First-principles data

formula, symmetry, case, functional, remark, result
rhombohedral SrCaRhGa, "R3m, no. 160", -, DFT (PBEsol), doubtful, mean Fermi velocity 3.914 10⁵ m/s
monoclinic Sn2Ge2Si3, "Cm, no. 8", -, BEEF-vdW, -, theoretical gap between filled and empty levels 0.000 eV
orthorhombic MgScAlO4, "Imma, no. 74", -, DD-RSH-CAM, -, theoretical widest gap near the Fermi level 7.441 eV; theoretical gap between filled and empty levels 7.441 eV
trigonal Zr6AuSn2, "P31m, no. 157", "Au_Zr× (13-fold site), 27 atoms per supercell", DFT (PBEsol), -, density of states within about 0.4 eV of the Fermi level 0.952 states/eV per atom
tetragonal KNaLaNbO5, "P4/nmm, no. 129", "(100) surface plane, 11.5 Å thick film", DFT (PBEsol), -, surface energy 0.81 J/m2
tetragonal V2FeNiSn2, "I-42d, no. 122", "Vac_Sn×, 24 atoms per supercell", DFT (PBEsol), -, mean outward shift of the defect site's first shell of neighbours -0.216 Å; largest shift of a host atom 1.257 Å
rhombohedral SrPtO3, "R-3, no. 148", -, r2SCAN meta-GGA, -, electron effective mass 3.44 m_e
rhombohedral CuFeSb, "R3m, no. 160", "(11-20) surface plane, 8.1 Å thick film", HSE06 hybrid DFT, -, magnetic moment 1.09 μB/atom